HCHO adsorbed on Ir(211) by rev-vdW-DF2 => shortest bond from adsorbate C to surface Ir 2.10 Å, shortest bond from adsorbate O to surface Ir 1.95 Å, longest C-H bond length within the adsorbate 1.11 Å, C-O bond length within the adsorbate 1.39 Å